{"formula": "hydroxyl-terminated m-HfO2 (-111), 2.3 terminal plus 2.3 bridging OH per nm², at a HCl coverage of 3.1 per nm²", "case": "simulation cell with a 1.31 nm² cross-section parallel to the surface", "xc": "r²SCAN+rVV10", "remark": "a rebuilt layer, which a real surface needn't reach; from a provisional projection", "mean ICOHP of the intact back bonds to O before the modification (surface Hf bonded to 1 Cl of the added atoms) [eV]": -4.83, "mean ICOHP of the intact back bonds to O after the modification (surface Hf bonded to 1 Cl of the added atoms) [eV]": -4.58}
{"formula": "initially bare amorphous Al2O3, after adsorbing 9.9 HCl per nm²", "case": "1.11 nm² cell", "xc": "r²SCAN+rVV10", "remark": "a rebuilt layer, which a real surface needn't reach; from a provisional projection; one patch of a glass that a learned potential made", "mean ICOHP of the intact back bonds to O before the modification (surface Al bonded to 1 Cl of the added atoms) [eV]": -6.47, "mean ICOHP of the intact back bonds to O after the modification (surface Al bonded to 1 Cl of the added atoms) [eV]": -6.26}
{"formula": "rearranged configuration of the OH-covered amorphous InGaZnO4 surface after exchange of 6.9 OH groups per nm² for Cl", "case": "simulation cell with a 1.16 nm² cross-section parallel to the surface", "xc": "r²SCAN+rVV10", "remark": "a rebuilt layer, which a real surface needn't reach; from a provisional projection; one patch of a glass that a learned potential made", "mean ICOHP of the intact back bonds to O before the modification (surface Zn bonded to 2 Cl of the added atoms) [eV]": -1.66, "mean ICOHP of the intact back bonds to O after the modification (surface Zn bonded to 2 Cl of the added atoms) [eV]": -1.60}
{"formula": "initially bare ZrO2(-111) (monoclinic phase), 6.8 O/nm² exchanged, 2 Cl in for every O out", "case": "simulation cell with a 1.33 nm² cross-section parallel to the surface", "xc": "r²SCAN+rVV10", "remark": "a rebuilt layer, which a real surface needn't reach; from a provisional projection", "mean ICOHP of the intact back bonds to O before the modification (surface Zr bonded to 2 Cl of the added atoms) [eV]": -3.87, "mean ICOHP of the intact back bonds to O after the modification (surface Zr bonded to 2 Cl of the added atoms) [eV]": -4.30}